Calculated properties

| crystal | space group | case | experiment | theory | result |
|---|---|---|---|---|---|
| Ca5Te4S | Immm | - | - | r2SCAN | mass density 4.04 g/cc; energy relative to the most stable decomposition products 41 meV atom⁻¹; cohesive energy (E_coh) 4.24 eV per atom |
| AgCuHgSnS4 | I-4 | - | - | r2SCAN+rVV10 | mass density 5.69 g/cc; energy relative to the most stable decomposition products 15 meV atom⁻¹; cohesive energy (E_coh) 3.30 eV per atom |
| lautite (CuAsS) | Pnma | - | CuAsS (lautite, Pna21): density 4.818 g/cm³ (calculated from X-ray cell) | r2SCAN+rVV10 | mass density 4.97 g/cc; energy relative to the most stable decomposition products -10 meV atom⁻¹; cohesive energy (E_coh) 3.65 eV per atom; electronic DOS g(EF) 0.02 per eV per atom |
| ZrMnSi2 | #55 | - | - | r2SCAN | mass density 5.65 g/cc; energy relative to the most stable decomposition products 8 meV atom⁻¹; cohesive energy (E_coh) 5.21 eV per atom; electronic DOS g(EF) 0.34 per eV per atom |
| Zr5Ru19P12 | P-62m | - | - | r2SCAN | mass density 8.90 g/cc; energy relative to the most stable decomposition products -13 meV atom⁻¹; cohesive energy (E_coh) 6.13 eV per atom; electronic DOS g(EF) 0.46 per eV per atom |
| beta-Ca3Al2N4 | - | - | Ca3Al2N4 (monoclinic, second polymorph): density 3.166 g/cm³ (single crystal, calculated from X-ray cell) | r2SCAN | mass density 3.21 g/cc; energy relative to the most stable decomposition products -10 meV atom⁻¹; cohesive energy (E_coh) 4.96 eV per atom |
| NbB | #69 | spin polarization neglected | NbB (Cmcm): density 7.5 g/cm³ | r2SCAN | mass density 7.32 g/cc; cohesive energy (E_coh) 6.99 eV per atom; electronic DOS g(EF) 0.288 per eV per atom |
| Sr2BeN2 | C2/m | - | - | r2SCAN | mass density 3.97 g/cc; energy relative to the most stable decomposition products 100 meV atom⁻¹; cohesive energy (E_coh) 4.28 eV per atom |
| Rb2LiSb | Cmcm | - | - | r2SCAN+rVV10 | mass density 3.22 g/cc; energy relative to the most stable decomposition products 1 meV atom⁻¹; cohesive energy (E_coh) 2.12 eV per atom |
| YNiIn2 | #63 | - | - | r2SCAN | mass density 7.61 g/cc; energy relative to the most stable decomposition products -23 meV atom⁻¹; cohesive energy (E_coh) 3.93 eV per atom; electronic DOS g(EF) 0.41 per eV per atom |
| BaSc2F8 | C2 | - | - | r2SCAN | mass density 3.85 g/cc; energy relative to the most stable decomposition products 23 meV atom⁻¹; cohesive energy (E_coh) 5.80 eV per atom |
| Bi2Te3-type In2Te3 | - | - | In2Te3 (F-43m): cohesive energy 2.72 eV per atom (heats of formation); In2Te3 (cubic, F-43m): density 5.75 g/cm³ (298 K) | r2SCAN+rVV10 | mass density 6.57 g/cc; energy relative to the most stable decomposition products 50 meV atom⁻¹; cohesive energy (E_coh) 2.93 eV per atom; electronic DOS g(EF) 0.22 per eV per atom |
| Fe4Al3Ge | Pmmm | - | - | r2SCAN | mass density 6.12 g/cc; energy relative to the most stable decomposition products 64 meV atom⁻¹; cohesive energy (E_coh) 4.31 eV per atom; electronic DOS g(EF) 0.50 per eV per atom |
| K2NaCl3 | #164 | - | - | r2SCAN+rVV10 | mass density 2.11 g/cc; energy relative to the most stable decomposition products 16 meV atom⁻¹; cohesive energy (E_coh) 3.38 eV per atom |
| Li3V2Sb4 | #194 | - | - | PBEsol | mass density 5.92 g/cc; energy relative to the most stable decomposition products 106 meV atom⁻¹; electronic DOS g(EF) 0.47 per eV per atom |
| AlPO4 | #4 | - | AlPO4 (berlinite, P3121): density 2.62 g/cm³ (298 K) | r2SCAN | mass density 2.20 g/cc; energy relative to the most stable decomposition products 10 meV atom⁻¹; cohesive energy (E_coh) 5.91 eV per atom |
| HfTiNi2H6 | #38 | - | - | r2SCAN | mass density 8.04 g/cc; energy relative to the most stable decomposition products 0 meV atom⁻¹; cohesive energy (E_coh) 3.83 eV per atom; electronic DOS g(EF) 0.25 per eV per atom |
| Ni3Sn-type UPt3 | - | spin polarization neglected | UPt3 (hexagonal, P63/mmc): density 19.4 g/cm³ | r2SCAN | mass density 19.44 g/cc; cohesive energy (E_coh) 6.38 eV per atom; electronic DOS g(EF) 1.701 per eV per atom |
| K2LiFeO3 | #67 | - | - | r2SCAN | mass density 3.08 g/cc; energy relative to the most stable decomposition products 40 meV atom⁻¹; cohesive energy (E_coh) 4.08 eV per atom |
| Na2Cu5Si4O14 | #2 | - | - | r2SCAN+U+rVV10 | mass density 4.08 g/cc; energy relative to the most stable decomposition products 14 meV atom⁻¹ |
| alpha-GaO(OH) | - | - | density 5.2 g/cm³ (orthorhombic) | r2SCAN | mass density 5.20 g/cc; energy relative to the most stable decomposition products -13 meV atom⁻¹; cohesive energy (E_coh) 4.44 eV per atom |
| TiVO4 | #20 | - | - | r2SCAN+U | mass density 4.01 g/cc; energy relative to the most stable decomposition products 30 meV atom⁻¹ |
| holmium orthoferrite (HoFeO3) | - | - | density 7.956 g/cm³ (single crystal, X-ray density, X-ray diffraction) | r2SCAN+U | mass density 8.01 g/cc; energy relative to the most stable decomposition products -17 meV atom⁻¹ |
| CaV4O6 | #11 | - | - | r2SCAN+U | mass density 4.90 g/cc; energy relative to the most stable decomposition products 17 meV atom⁻¹ |